Calculated properties

Calculations on Be<sub>3</sub>BaO<sub>4</sub> (P-62c) with r2SCAN yield an energy gain on self-trapping of an excess electron of 0.49 eV and a separation between the self-trapped electron level and the bottom of the conduction band of 1.62 eV.
With r2SCAN, we obtain for Li7AlTa2O10 (P-1) an energy gain on self-trapping of an excess electron of 1.12 eV, a separation between the self-trapped electron level and the bottom of the conduction band of 2.61 eV and a depth of the self-trapped electron level on Ta of 2.61 eV.
Calculations on CsNaMoO4 (I-4) with r2SCAN yield an energy gain on self-trapping of an excess electron of 0.97 eV, a separation between the self-trapped electron level and the bottom of the conduction band of 2.16 eV and a depth of the self-trapped electron level on Mo of 2.16 eV.